α-quartz SiO2 in P3221, B on Si's site next to interstitial Na, charge 0, C1 symmetry, local vibrational mode: the 3rd highest of 3, in a phonon gap by DFT (r2SCAN) (remark: its lab check passed, but had no case like this; may lie within the host's longitudinal optical band) => harmonic vibrational frequency 890 1/cm, harmonic vibrational frequency with the defect's ¹¹B replaced by ¹⁰B 919 1/cm, harmonic vibrational frequency ω after ²⁸Si-to-³⁰Si isotopic substitution of a nearby Si atom 887 1/cm
Si(100)-(2×1), with one OH and one H on each dimer, and every OH on the same side of the row, band of the O-H stretch of OH bonded to Si (2 modes per cell) at the reacting site before the step O-H* + MoO2Cl2 → O-MoO2Cl* + HCl, 1.2 nm² cell by DFT-PBEsol => intensity-weighted mean harmonic frequency 3675 1/cm